* Si (elemental silicon), Ge on a lattice site neighboring a Cl interstitial defect, charge +1, C1 symmetry, local vibrational mode: the only one, an asymmetric Si-Cl-Si stretch: PBEsol at r²SCAN's lattice (remark: may depend on the cell's size and k-points) harmonic wavenumber 517 cm-1
* hydroxylated α-Al2O3(0001) with a bridging OH density of 15.3 nm⁻², band of the C-C stretch of CH bonded to two C and Hf (mixed with the bend of CH bonded to two C and Hf; the 2nd highest in wavenumber of 4 such; 2 modes per cell) at the reacting site after the step O-H* + Hf(MeCp)2Me(OMe) → O-Hf(MeCp)2(OMe)* + CH4, 1.4 nm² cell: PBEsol (remark: such values missed their lab check in r2SCAN+rVV10; the product may have lower forms) harmonic wavenumber (intensity-weighted mean) 1383 cm-1
* α-cristobalite SiO2(101) with a single-silanol density of 4.9 nm⁻², band of the bend of OH bonded to Si (the 3rd highest in wavenumber of 3 such; 2 modes per cell) at the reacting site after the step Hf-O-H* + ZrCl4 → Hf-O-ZrCl3* + HCl (earlier: HfCl4 binds at O-H and loses Cl as HCl, then H2O replaces the grafted group's Cl with OH, releasing HCl (three times)), 1.6 nm² cell: r²SCAN+rVV10 (remark: such values missed their lab check in r2SCAN+rVV10; the product may have lower forms; less sure, as it couples to atoms that were held) harmonic wavenumber (intensity-weighted mean) 866 cm-1, harmonic wavenumber with D in place of H 686 cm-1
* rutile tin(IV) oxide [P42/mnm], C incorporated on the O sublattice, charge +2, C1 symmetry, local vibrational mode: the 3rd highest of 3, mainly a stretch of Sn-C: r2SCAN (remark: its lab check passed, but had no case like this; may lie within the host's longitudinal optical band) harmonic wavenumber 786 cm-1
* monoclinic InGaZnO4 (indium gallium zinc oxide) [P2/m], F interstitial defect, Ga and Zn ordered in rows, charge -1, Cs symmetry, local vibrational mode: the 3rd highest of 3, mostly of atoms other than the defect's F: RPBE at r²SCAN's lattice (remark: its lab check passed, but had no case like this; may lie within the host's longitudinal optical band) harmonic wavenumber 702 cm-1
* beta-gallium sesquioxide, N incorporated on the O sublattice neighboring a H interstitial defect, charge 0, at a 3-fold site of O, Cs symmetry, local vibrational mode: the 2nd highest of 3, a bend or wag of H across its bond to N: RPBE at r²SCAN's lattice harmonic wavenumber 1204 cm-1
* pristine Ru(0001), band of the Mo-O stretch of O bonded to Mo and Ru (one mode per cell) at the reacting site after the step MoOCl4 → MoOCl3* + Cl*, 1.0 nm² cell: r²SCAN+rVV10 (remark: such values missed their lab check in r2SCAN+rVV10; the product may have lower forms) harmonic wavenumber 767 cm-1
* NH2/NH-terminated β-Si3N4(0001) (6.0 NH2 nm⁻², 6.0 NH nm⁻²), band of the N-H stretch of weakly hydrogen-bonded NH bonded to two Si (one mode per cell) at the reacting site before the step N-HfCl3* + NH3 → N-HfCl2(NH2)* + HCl (earlier: HfCl4 binds at N-H and loses Cl as HCl), 1.5 nm² cell: PBEsol (remark: such values missed their lab check in r2SCAN+rVV10) harmonic wavenumber 3158 cm-1
* GaN(0001) covered by 3/4 ML NH2 + 1/4 ML NH3 at Ga atop sites, band of the torsion of NH3 bonded to Ga (one mode per cell), 1.0 nm² cell: r²SCAN+rVV10 (remark: the slab has an unscreened polarization field) harmonic wavenumber 578 cm-1, harmonic wavenumber with D in place of H 421 cm-1
* Si0.5Ge0.5(100), with OH on each dimer's Si and H on its Ge, on alternate sides of the row, band of the bend of GeH bonded to two Ge and Si (mixed with the bend of GeH bonded to Ge and two Si; 2 modes per cell), 1.2 nm² cell: rev-vdW-DF2 (remark: one random arrangement of the alloy) harmonic wavenumber (intensity-weighted mean) 522 cm-1
* hydroxylated (-111)-oriented monoclinic HfO2 surface with 2.3 × 10¹⁴ terminal and 2.3 × 10¹⁴ bridging OH per cm², band of the bend of OH bonded to Hf (mixed with the torsion of OH bonded to Hf; the higher in wavenumber of 2 such; one mode per cell) at the reacting site after the step Mo(CO)6 → Mo(CO)5* + CO, 1.3 nm² cell: rev-vdW-DF2 (remark: such values missed their lab check in r2SCAN+rVV10; the product may have lower forms) harmonic wavenumber 759 cm-1
* bixbyite diindium trioxide [Ia-3], Zn incorporated on the In sublattice neighboring a H interstitial defect, charge 0, C1 symmetry, local vibrational mode: the highest of 3, mainly a stretch of O-H: HSE06 at r²SCAN's lattice (remark: rough, as the stretch pulls hard on its neighbours) harmonic wavenumber 3003 cm-1
* tetragonal HfSiO4 (hafnium(IV) silicate) [I41/amd], Y incorporated on the Hf sublattice neighboring a H interstitial defect, charge 0, C1 symmetry, local vibrational mode: the 2nd highest of 4, a bend or wag of H across its bond to O: r2SCAN harmonic wavenumber 1190 cm-1
* H2S/zb-ZnS(110) (one molecule per top-layer Zn, 1/3 dissociated into SH and H), band of the S-H stretch of SH bonded to three Zn (2 modes per cell), 1.2 nm² cell: rev-vdW-DF2 harmonic wavenumber (intensity-weighted mean) 2456 cm-1
* gaseous HfOBr⁻, singlet, anion of: bromooxohafnium: ωB97X-D3(BJ) harmonic wavenumber (mode 1 of 3 in ascending order) 113 cm-1, harmonic wavenumber (mode 2 of 3 in ascending order) 209 cm-1, harmonic wavenumber (mode 3 of 3 in ascending order) 915 cm-1
* H-covered In0.5Ga0.5P(001)-2×2, band of the symmetric P-H stretch of PH2 bonded to P (one mode per cell) at the reacting site after the step PH3(g) + H* → PH2* + H2(g) (at a surface P atom; with one H on each dimer), 1.3 nm² cell: rev-vdW-DF2 (remark: the product may have lower forms) harmonic wavenumber 2279 cm-1
* H-passivated diamond(111) with a single H on each top-layer C, band of the bend of CH bonded to three C (mixed with the umbrella of CH3 bonded to Si; 7 modes per cell) at the reacting site after the step C-H* + SiMe3(NMe2) → C-SiMe3* + HNMe2, 0.9 nm² cell: r²SCAN+rVV10 (remark: the product may have lower forms) harmonic wavenumber (intensity-weighted mean) 1270 cm-1, harmonic wavenumber with D in place of H 1062 cm-1
* AlN (aluminium nitride), Ge incorporated on the Al sublattice neighboring Si incorporated on the Al sublattice, charge 0, Cs symmetry, local vibrational mode: the only one, mainly a stretch of N-Si: RPBE at r²SCAN's lattice harmonic wavenumber 957 cm-1
* gaseous PtCl(CO)⁺, singlet, cation of: carbonylchloroplatinum: ωB97X-D3(BJ) harmonic wavenumber (mode 1 of 6 in ascending order) 98 cm-1, harmonic wavenumber (mode 2 of 6 in ascending order) 407 cm-1, harmonic wavenumber (mode 3 of 6 in ascending order) 416 cm-1, harmonic wavenumber (mode 4 of 6 in ascending order) 458 cm-1, harmonic wavenumber (mode 5 of 6 in ascending order) 500 cm-1, harmonic wavenumber (mode 6 of 6 in ascending order) 2322 cm-1
* zinc-blende GaAs [F-43m], interstitial H, charge -1, C3v symmetry, local vibrational mode: the highest of 2, mainly a stretch of Ga-H: RPBE at r²SCAN's lattice harmonic wavenumber (64-site cell, one k-point) 1405 cm-1
* gaseous Ir(O)H, name: hydridooxoiridium: ωB97X-D3(BJ) harmonic wavenumber (mode 1 of 3 in ascending order) 567 cm-1, harmonic wavenumber (mode 2 of 3 in ascending order) 1022 cm-1, harmonic wavenumber (mode 3 of 3 in ascending order) 2318 cm-1
* pristine Cu(111), band of the bend of NH bonded to C and two Cu (mixed with the skeletal bend at CH bonded to two C; skeletal bend at C bonded to two C and N; the 4th highest in wavenumber of 4 such; one mode per cell) at the reacting site after the step aniline → NHPh* + H* (aniline dissociates at a bond to H), 0.9 nm² cell: r²SCAN+rVV10 (remark: such values missed their lab check in r2SCAN+rVV10; the product may have lower forms) harmonic wavenumber 480 cm-1
* CdTe (cadmium(II) telluride), H interstitial defect, charge +1, C3v symmetry, local vibrational mode: the 2nd highest of 2, a bend or wag of H across its bond to Te, 2-fold degenerate: RPBE at r²SCAN's lattice harmonic wavenumber (64-site cell, one k-point) 310 cm-1
* hydrogen-terminated germanium (100)-(2×1) with one hydrogen atom at each end of every dimer, gain peak (mostly the umbrella of CH3 bonded to N; the lower in wavenumber of 2 such) in the infrared difference spectrum (after less before, reacting groups only, field normal to the surface, 20 cm-1 line width) of the step Ge-H* + SiMe3(NMe2) → Ge-NMe2* + SiHMe3, 1.3 nm² cell: r²SCAN+rVV10 (remark: the product may have lower forms) harmonic wavenumber 1419 cm-1